[HSE06] PtGaSi in P4/nmm, neutral Si vacancy, 24-atom cell: density of states within about 0.4 eV of the Fermi level = 0.328 states/eV per atom
[r2SCAN] Cr2 Mn3 V1 in P4/mmm, No. 123, neutral Mn vacancy (Vac_Mn) (next to 4 Cr and 4 V), simulation box of 24 atoms (remark: doubtful: a missing or small moment may come from starting with too little spin, or none): density of states within about 0.4 eV of the Fermi level = 1.107 states/eV per atom
[GFN1-xTB (tight binding)] niobium monosulfide (NbS) in P-6m2, No. 187, Se-on-S substitution (SeS), dopant: Se, 3.7%: density of states within about 0.4 eV of the Fermi level = 1.660 states/eV per atom
[r2SCAN] Ti4TaW13 in P3m1, close pair: density of states within about 0.4 eV of the Fermi level = 0.751 states/eV per atom